Calculated properties

- TiO2 [P3221]: LDA energy relative to the P3121 phase 0.02 meV/atom
- Se [#55]: r2SCAN+D3(BJ) (remark: doubtful: it includes the strain energy of another functional's geometry) energy relative to the P3121 phase 178.1 meV/atom
- rutile-type BeF2 [P42/mnm]: PBEsol energy relative to the P3121 phase 239.5 meV/atom
- stishovite (SiO2) [#136]: BKS (force field) energy relative to the P3121 phase -50.71 meV/atom